{"formula": "Na2CaPbO4", "sg": "P2/m", "xc": "GGA-PBEsol", "volumetric mass density [g/cm3]": 5.53}